A (110)-oriented film of Ni4CoFe5 (~8 Å thick ({310} of the parent tetragonal lattice), outermost Fe replaced by Pt) was studied in HSE06, where its net magnetic moment μ equals 1.82 μB/atom.
A (100) slab of Ru2NpSi2 in I4/mmm (6.2 Å thin film) was studied in PBEsol (remark: doubtful: the result may have an error that comes from the set-up or the analysis), where its largest local magnetic moment (spin contribution) equals 3.597 μ_B.